First-principles data

[r2SCAN with semicore states] amorphous ternary oxide containing indium and gallium in a mole ratio of 1 to 2, O atom (bonded to 2 In and 2 Ga at 1.86 to 2.33 Å), quenched sample no. 1, free of defects (remark: such values missed their lab check; a learned potential made the glass): quadrupole coupling C_Q of ¹⁷O = 3.07 MHz
[r2SCAN+rVV10] benzene adsorbed on amorphous SiO2 with 2.1 OSiMe3 and 2.1 OH per nm², coverage 0.69 per nm², intact (remark: one small patch, and a learned potential made the glass; the surface is metastable, as it has a lower form): shortest nonbonded distance from adsorbate C to surface H = 2.30 Å
[ωB97M-V//ωB97X-D3(BJ)] gas-phase ion-pair formation e⁻ + SnMeBr → SnMe⁺ + Br⁻ + e⁻ (remark: not checked against measurements): thermochemical threshold energy at 0 K = 6.86 eV
[HSE06 on r2SCAN geometries] a-InGaZnO4 (cooling rate 270 K/ps), In atom (bonded to 5 O; 2.84 Å from the defect) at interstitial H (charge +1; as a hydroxyl; nearest metals Ga at 2.4 Å, Ga at 2.6 Å, In at 2.7 Å, In at 2.8 Å and Ga at 2.9 Å) (remark: such values missed their lab check, which had only other elements; a learned potential made the glass): quadrupole coupling C_Q of ¹¹⁵In = 278 MHz
[r²SCAN] amorphous ternary oxide containing indium and gallium in a mole ratio of 2 to 1, O atom (bonded to 2 In and 1 Ga; 2.79 Å from the defect) at an O vacancy holding one H (charge +1; as H on metal; the missing O was bonded to 2 In and 1 Ga; nearest metals In at 2.0 Å, In at 2.1 Å, Ga at 2.8 Å, In at 3.1 Å and Ga at 3.2 Å) (remark: not checked against measurements; a learned potential made the glass; includes a lasting rearrangement of the glass; without the cell's charged background, about 0.2 eV higher per unit of positive charge; with the core hole its sign may differ): initial-state O 1s binding-energy shift (relative to its element's mean in the defect-free film) = 0.08 eV, initial-state O 1s binding-energy shift (relative to the same atom without the defect) = -0.01 eV
[B3LYP-D4/C-PCM] first transition state in the aqueous cleavage of the Si-Si bond of SiH-Si at a corner of a ten-atom cage cut from silicon and capped with H, as on a (111) face (a cluster model of silicon) by HF2⁻, 3 further explicit waters, etchant at 1 mol/L, associative path; at this point: Si-F forms and 2 H transfers: Si-Si distance (bond to the leaving group) = 2.344 Å, magnitude of the imaginary frequency = 154 cm-1, Si-F distance (forming bond) = 2.152 Å, angle between the forming bond and the bond to the leaving group = 85 degrees
[CCSD(T)//ωB97X-D3(BJ)] the gas-phase dissociative electron attachment e⁻ + WCl2(NH2) → WCl2 + NH2⁻ (remark: not checked against measurements; a ground state's spin is unsure): thermochemical threshold energy at 0 K = 3.52 eV
[optB88-vdW//rev-vdW-DF2] scission of chemisorbed SiH2N(CH3)2 into adsorbed SiHN(CH3)2 and adsorbed H on CsCl-type RuSi(110) with Ru/Si termination (remark: the same calculation in rev-vdW-DF2 missed its lab check): activation barrier from the adsorbed reactant = 0.49 eV
[HSE06] C [Fd-3m], interstitial H, in its lowest form at each charge: transition level above valence band (0/-1) = 3.95 eV, pressure coefficient of the transition level's height above the valence band (0/-1) = 3 meV/GPa, pressure coefficient of the transition level's depth below the conduction band (0/-1) = 2 meV/GPa
[r²SCAN] m-HfO2, complex of an interstitial H atom and a S-for-O substitution, charge -1, at a 3-fold site of O, C1 symmetry, local vibrational mode: the 3rd highest of 3: isotope shift of the harmonic wavenumber (¹⁸O in place of ¹⁶O at an O 2.28 Å from the defect's H) = -3.3 cm-1
[rev-vdW-DF2 on r2SCAN+rVV10 geometries] a-SiO2 with OH:Si = 1:6 (Si36O75H6 cell), reaction Si-O + H2O → Si-OH + H-O of one molecule with one Si-O bond, breaking one 1.63 Å bond, chosen for its low saddle-point energy, between an attacked Si with 4 O ligands and a leaving O linking 2 Si at an angle of 138° (remark: not checked against measurements; the glass is a bond-switching model): energy of the molecule beside the bond before it reacts (relative to the free gas and the empty glass) = -0.33 eV
[ωB97M-V//PBE0-D3(BJ)] gas-phase reaction SiH4 → SiH3 + H (remark: not checked against measurements): reaction enthalpy at 298 K = 386.8 kJ/mol
[r2SCAN+rVV10] a 5-atom Cu cluster on Mo(110), lowest heaped or upright form: shortest Cu-Cu distance within the cluster = 2.33 Å, shortest distance to a surface Mo atom = 2.49 Å, net Bader charge on the cluster = -0.93 e, net Hirshfeld spin moment on the cluster = 0.0 μB, adhesion energy against the free cluster frozen in this shape (positive if bound) = 10.62 eV
[PBE0-D3(BJ)//ωB97X-D3(BJ)] gaseous [ZnF2]2, name: zinc difluoride dimer: vertical ionization energy = 12.39 eV
[HSE06+rVV10 on r2SCAN+rVV10 geometries] one Cd atom on suspended single-layer 1H-WSe2 with two vertically aligned Se vacancies, one per face, as-landed position, N_sheet = 79 with PBC: highest filled level relative to the vacuum (on the atom's side) = -5.49 eV, lowest empty level relative to the vacuum (on the atom's side) = -4.00 eV
[LAK on r2SCAN geometries] a-Ga2O3, Ga atom (neighbours O at 1.87, 1.91, 1.96, 1.97 and 1.99 Å; nearest metal Ga at 2.87 Å; 6.83 Å from the defect) at an O vacancy holding two H (charge +1; as one H on metal and a hydroxyl; the missing O was bonded to 3 Ga; nearest metals Ga at 2.0 Å, Ga at 2.2 Å, Ga at 2.6 Å, Ga at 2.7 Å and Ga at 2.9 Å) (remark: a learned potential made the glass; this form is never the stable one in HSE06): net s spin on the atom (in its PAW sphere) = 0.004 electrons, net p spin on the atom (in its PAW sphere) = 0.002 electrons, net d spin on the atom (in its PAW sphere) = 0.001 electrons
[r2SCAN+rVV10] clean α-Al2O3(0001), Si atom (bonded to 3 H and N, and to O of the surface) of intact adsorbed trisilylamine, 0.73 nm⁻² coverage (remark: at best metastable, as a reacted form is lower): shortest bond length Si-H = 1.48 Å, longest bond length Si-H = 1.70 Å, bond length Si-N = 2.03 Å, bond length Si-O (to the surface) = 1.71 Å, height above the adsorbate-free surface's top heavy atom = 1.9 Å
[DD-RSH-CAM] zirconium oxide ZrO2 [P42/nmc], Ir-for-Zr substitution: distance from the Ir atom to its nearest neighbour, O (charge +1) = 1.86 Å, displacement of the Ir atom from the lattice site (charge +1) = 0.40 Å, distance from the Ir atom to its nearest neighbour, O (charge 0) = 1.95 Å, displacement of the Ir atom from the lattice site (charge 0) = 0.36 Å, distance from the Ir atom to its nearest neighbour, O (charge -1) = 2.03 Å, displacement of the Ir atom from the lattice site (charge -1) = 0.42 Å
[r2SCAN+rVV10//rev-vdW-DF2] the reaction Si3H8* → SiH3SiH2SiH2* + H* on Co/Si-terminated CoSi(100) (remark: the same calculation in rev-vdW-DF2 missed its lab check; an adsorbate has partly split; it probably has a faster way to split; no saddle was found on the path; the slab's lower magnetic state isn't used): energy of the proposed path's top above the adsorbed reactant = 0.34 eV
[r²SCAN] amorphous In-Ga-Zn oxide (In:Ga:Zn = 1:1:2), Ga atom (bonded to 4 O; 3.53 Å from the defect) at interstitial H (charge -1; as H on metal; nearest metals Zn at 1.7 Å, In at 1.9 Å, Zn at 3.2 Å, Ga at 3.3 Å and Ga at 3.3 Å) (remark: such values missed their lab check; a learned potential made the glass; usually not the lowest form at this charge): quadrupole coupling C_Q of ⁷¹Ga = -12.9 MHz, field-gradient asymmetry η = 0.55
[ωB97M-V//ωB97X-D3(BJ)] gas-phase dissociative electron attachment e⁻ + AlMe3(thf) → AlMe3⁻ + THF, thf: tetrahydrofuran (remark: not checked against measurements): thermochemical threshold energy at 0 K = 1.17 eV
[scalar-relativistic r2SCAN] an isolated pair of neutral Na and Ir atoms, lowest electronic state found, positive if the Ir end is positive: dipole moment (1.2 Å apart) = -3.78 D, dipole moment (1.3 Å apart) = -3.59 D, dipole moment (1.4 Å apart) = -3.58 D, dipole moment (1.5 Å apart) = -3.68 D, dipole moment (1.6 Å apart) = -4.88 D, dipole moment (1.8 Å apart) = -4.84 D
[r2SCAN with half a core hole] amorphous In-Ga-Zn oxide (In:Ga:Zn = 2:1:1), O atom (of a hydroxyl; neighbours Zn at 2.04 Å (which has 4 O), In at 2.14 Å (6 O), Ga at 2.18 Å (5 O); H at 1.022 Å; 1.02 Å from the defect) at interstitial H (charge +1; as a hydroxyl; nearest metals Zn at 2.4 Å, Ga at 2.5 Å, In at 2.6 Å, In at 2.7 Å and In at 2.7 Å), 1 eV broadening, energy scale calibrated to ZnO's measured peak (remark: not checked against measurements; a learned potential made the glass): peak cross-section of the O K-edge absorption (1st of 3 peaks) = 0.77 Mb, peak cross-section of the O K-edge absorption (2nd of 3 peaks) = 0.77 Mb, peak cross-section of the O K-edge absorption (3rd of 3 peaks) = 1.78 Mb
[HISS] near-interface C_Si in SiO2/4H-SiC (polar faces), in 4H-SiC, 1.4 Å from C-face SiO2/4H-SiC(000-1) interface 2, site coordinated by 4 C (remark: one site in one model; a metastable level in HSE06; the same calculation in HSE06 missed its lab check): transition level above valence band of 4H-SiC (+1/0) = 0.20 eV
[LAK on r2SCAN geometries] amorphous In-Zn oxide (In:Zn = 1:3), In atom (bonded to 5 O at 2.08 to 2.21 Å), defect-free, quenched sample 3 (remark: such values missed their lab check, which had only other elements; a learned potential made the glass; the sign means little, as η is near 1): quadrupole coupling C_Q of ¹¹⁵In = 151 MHz
[r2SCAN+rVV10 on r2SCAN geometries] one Ru interstitial in organosilicate glass (SiCOH) with one CH3 per Si, charge +2, Fermi level at the gap centre, ⟨lowest-energy site⟩ averaged over the simulation cells (remark: not checked against measurements; the glass is a bond-switching model): solution energy (against bulk Ru) = 7.14 eV, solution energy (against a free Ru atom) = 0.47 eV
[LDA on rescaled PBEsol geometries] Rh [Fm-3m], step along [010] on the (100) surface, unreconstructed, one layer high, from the vicinal (301) surface with terraces 5.7 Å wide (remark: such dipoles came out smaller than the few measured ones): step dipole moment per period (positive if it lowers the work function) = 0.230 D
[CCSD(T)//ωB97X-D3(BJ)] gaseous Nb(NtBu)H2, name: (tert-butylimido)dihydridoniobium (remark: not checked against measurements): vertical ionization energy = 7.05 eV, vertical electron affinity = 0.49 eV, adiabatic electron affinity = 1.07 eV, anion vertical detachment energy = 1.45 eV
[LAK on r2SCAN geometries] a-InGaZnO (In:Ga:Zn = 1:1:4), Zn atom (neighbours O at 1.91, 1.98 and 1.99 Å; nearest metal Ga at 2.71 Å; 2.99 Å from the defect) at an O vacancy holding one H (charge 0; as H on metal; the missing O was bonded to 2 Ga and 2 Zn; nearest metals Zn at 1.4 Å, Ga at 1.9 Å, Ga at 2.3 Å, Zn at 2.6 Å and Zn at 3.0 Å) (remark: not checked against measurements; a learned potential made the glass; the isotropic part lacks core polarization; this form is never the stable one in HSE06): isotropic ⁶⁷Zn hyperfine coupling = 187 MHz, principal ⁶⁷Zn hyperfine value (smallest in size) = 172 MHz, principal ⁶⁷Zn hyperfine value (middle in size) = 179 MHz, principal ⁶⁷Zn hyperfine value (largest in size) = 209 MHz
[r²SCAN] amorphous ternary oxide containing gallium and zinc in a mole ratio of 5 to 1, O atom (bonded to 2 Ga and 1 Zn; 2.46 Å from the defect) at interstitial H (charge -1; as H on metal; nearest metals Ga at 1.7 Å, Ga at 2.0 Å, Ga at 2.5 Å, Zn at 2.9 Å and Ga at 3.1 Å) (remark: such values missed their lab check; a learned potential made the glass; usually not the lowest form at this charge): quadrupole coupling C_Q of ¹⁷O = 5.86 MHz, field-gradient asymmetry η = 0.32
[RPBE//r2SCAN+rVV10] clean Si(001)-2×1, reaction AsH2C(CH3)3(g) → AsHC(CH3)3* + H* (dissociative adsorption; AsHC(CH3)3 goes to the Si atom and H to the Ge atom) at neighbouring atoms of two dimers in one row (bare Si and bare Ge), 2.36 nm² cell (remark: r2SCAN+rVV10 missed its lab check on barriers; a state with two lone dangling bonds may have a lower, spin-polarized form): activation barrier (from the adsorbed state) = 0.44 eV, transition-state energy (relative to the separated reactants) = -0.08 eV, reverse barrier = 0.67 eV
[HSE06] 4H-SiC [P63mc], Rh-for-Si substitution, hexagonal Si site, spin moment 2 μB in charge state -1 and 3 μB in charge state -2 (remark: such energies were too low in their lab check): vertical emission energy if radiative (electron capture at charge -1) = 0.18 eV, vertical photoionization energy (electron release from charge -2) = 0.79 eV, vertical emission energy if radiative (hole capture at charge -2) = 2.35 eV, vertical photoionization energy (hole release from charge -1) = 2.96 eV